Simulation summary

1. amorphous SiO₂ surface with an OH density of 4.1 nm⁻², bis(ethylcyclopentadienyl)ruthenium adsorbed on a full inhibitor layer of bis(dimethylamino)dimethylsilane (bound by SiMe2(NMe2)2 + H* → SiC4H12N* + C2H7N; 2.1 per nm²), less one molecule per cell,, cell footprint 1.45 nm²: transition-state theory on ωB97M-V//r2SCAN+rVV10 (remark: not checked against measurements; one patch of a glass that a learned potential made; the reference layer relaxed to a lower form; the slab has a lower form; with estimated vibrations) Arrhenius Ea for molecular desorption at 250 °C 1.00 eV, base-10 logarithm of the rate constant for desorption of the intact molecule in s⁻¹ at 150 °C 6.3, base-10 logarithm of the rate constant for desorption of the intact molecule in s⁻¹ at 250 °C 8.6, base-10 logarithm of the rate constant for desorption of the intact molecule in s⁻¹ at 350 °C 10.1